Computed values

crystal	theory	remark	result
K0.5Na0.5NbO3/PbSn0.75Ti0.25O3 on KTaO3(001)	a dielectric-dependent hybrid + spin-orbit coupling	-	hole barrier from the first layer into the second -0.538 eV; theoretical first layer's gap 2.963 eV; theoretical second layer's gap 3.398 eV
TiO2(112) [I4_1/amd] covered by cubic Li2Te(111)	r²SCAN+rVV10	-	work of separation 0.49 J/m²; shortest distance across 1.90 Å; interface dipole -0.97 eV
cubic BeS(100) grown on triclinic Ca2V2O7(100)	r²SCAN+rVV10 with HSE06 band edges	-	valence offset (film less substrate) 2.43 eV; conduction offset (film less substrate) 2.00 eV
Pm-3m SrZrO3(100) on F-43m AlP(110)	r²SCAN+rVV10 with HSE06 band edges	-	valence offset (film less substrate) -1.89 eV; conduction offset (film less substrate) 0.69 eV
cubic Bi4Si3O12(110) covered by SiC(110) [F-43m]	r²SCAN+rVV10	-	work of separation 1.95 J/m²; shortest distance across 1.65 Å; interface dipole 0.95 eV
Pb(111) on top of baddeleyite-structured ZrO2(001)	r²SCAN+rVV10	-	spacing 2.45 Å
Si(100) with a NiSi overlayer, with In segregation	r²SCAN	-	interface energy 1.38 J/m²
amorphous Ga0.5La0.5O1.09N0.27/4H-SiC insulator-semiconductor interface	r²SCAN with hybrid band edges	a learned potential made the glass	hole barrier 1.10 eV
β-TeO3(01-12) covered by orthorhombic Gd3GaO6(110)	r²SCAN+rVV10	-	work of separation 1.88 J/m²; shortest distance across 1.95 Å; interface dipole -3.12 eV
1L-PtS2/1L-PtSe2	r²SCAN+rVV10	-	binding energy 14.87 meV/Å²; spacing 3.365 Å; interface dipole 0.059 eV
Fm-3m Co(110) on P21/m TiS3(001)	r²SCAN+rVV10 with HSE06 band edges	this method failed a lab check: a barrier's change between two metals on one substrate	electron barrier 0.19 eV; hole barrier 0.89 eV
trigonal SiO2(01-11) grown on tetragonal InGaAs2(100) [zincblende (110)]	r²SCAN+rVV10 with HSE06 band edges	-	valence offset (film less substrate) -3.77 eV; conduction offset (film less substrate) 3.54 eV
trigonal CaSb2O6(10-12) covered by cubic Laves phase ScNi2(100)	r²SCAN+rVV10	this method failed a lab check: work of separation	work of separation 4.56 J/m²
F-43m YPtSb(110) on P-4m2 CdZnTe2(100) [zincblende (110)]	r²SCAN+rVV10 with HSE06 band edges	-	valence offset (film less substrate) 1.66 eV; conduction offset (film less substrate) 0.77 eV
orthorhombic LaAsTe(001) covered by cubic Laves phase PrPt2(110)	r²SCAN+rVV10	-	shortest distance across 2.44 Å; interface dipole 0.24 eV
1L-HfSe3/1L-WTeSe	r²SCAN+rVV10	-	binding energy 17.32 meV/Å²; spacing 3.518 Å; interface dipole -0.015 eV